Simulation summary

compound; case; method; remark; orientationally averaged static dielectric constant; total (electronic + ionic) dielectric constant along a; static dielectric tensor component εbb; static permittivity εc
aluminum- and fluorine-doped TiO2 anatase (1 Al in place of titanium and 1 F in place of oxygen in 16 formula units); lowest arrangement found, stress-free, space group Pm, the ideal anatase cell's axes a ≤ b, single domain at 0 K and fixed strain; PBEsol; the same calculation in r2SCAN+rVV10 missed its lab check; 45.6; 54.7; 55.5; 26.4